DFT results

LDA gives a two-dimensional structure of ordered Zr0.25Ti0.75Te2 [R-3m] (1 layer) an energy of formation of -0.71 eV per atom.

r2SCAN predicts that SrAsP2 [P-1] has an energy of formation of -0.74 eV per atom.